reaction Mo(CH3)Cp2Cl* → MoCp2Cl* + CH3* on Mo(110) | rev-vdW-DF2 (remark: this method missed its lab check; the barrier may be far too high, as the path may not begin at the reactant's lowest pose; no saddle was found on the path) | ΔE_max of the proposed path vs. adsorbed reactant: 0.46 eV